{"compound": "ordered ZnGe₀.₂₅Si₀.₇₅N₂", "space_group": "P4̄", "method": "vdW-DF-C09", "conduction-band effective mass [m₀]": 0.29}
{"compound": "CrMoO6", "system": "sheet", "method": "GGA-PBE", "ΔEf [eV/atom]": -1.66}
{"compound": "GeSiCSn", "space_group": "Cm", "system": "(001) in-plane biaxial strain of +0.75%", "method": "r²SCAN", "near-Fermi-level density of states (DOS, window half-width ≈ 0.2 eV) [states/eV per atom]": 0.258, "E(ε) − E(0) [meV/atom]": 0.746, "average in-plane normal stress (+ tensile, − compressive) [GPa]": 1.029}
{"compound": "FeSe", "system": "2D slab, uniaxial strain of -1% parallel to the shortest primitive vector", "method": "GGA-PBE", "remark": "doubtful; without LO-TO splitting", "top zone-centre optical mode [1/cm]": 332}
{"compound": "CrGeTe₃", "system": "2D slab, both in-plane lattice constants changed by +2.4%", "method": "r²SCAN", "EA [eV]": 4.57}
{"compound": "Ru₂NiAl₃", "space_group": "P3̄m1", "method": "SevenNet-l3i5 (machine-learned potential)", "volume per atom [Å^3/atom]": 13.1}
{"compound": "SnWO₅", "space_group": "Pmn2₁", "system": "(001) in-plane biaxial strain of -2%", "method": "GGA-PBE", "conduction-band effective mass [m₀]": 0.53}
{"compound": "MgSe", "space_group": "F4̄3m", "system": "using the MgS cell parameters", "method": "PET-OMat-S (machine-learned potential)", "arithmetic mean of the Voigt and Reuss shear moduli [GPa]": 8.60, "VRH-averaged elastic modulus E [GPa]": 24.94, "elastic constant C11 [GPa]": 86.56, "elastic constant C12 [GPa]": 79.31, "elastic constant C44 [GPa]": 15.14, "Poisson's ratio νH in the Hill approximation": 0.449}
{"compound": "GeSb₂Te₄", "system": "2D slab", "method": "HSE06", "remark": "doubtful: the step to a band edge, which was taken from another method's bands, may not hold here", "calculated band gap [eV]": 0.97}
{"compound": "Hf₂Si₂PCl", "space_group": "P4mm", "method": "GGA-PBE", "lowest zone-center optical phonon frequency (negative if imaginary) [1/cm]": 91.49}
{"compound": "Fe₃Co₂Pt", "space_group": "P3̄m1", "method": "WC", "calculated band gap [eV]": 0.00}
{"compound": "ordered Sn₀.₂₅Ge₀.₇₅", "space_group": "P3̄m1", "system": "(0001) in-plane biaxial strain of -0.8%", "method": "RPBE", "calculated band gap [eV]": 0.00}